DFT results

We ran HSE06+D3(BJ) on OF<sub>2</sub> (space group P4<sub>2</sub>/mnm) and found that its theoretical direct band gap is 3.223 eV. We ran SevenNet-0 (machine-learned potential) on Zr<sub>5</sub>Ta (space group P-62m) and found that its formation energy is 0.08 eV/atom.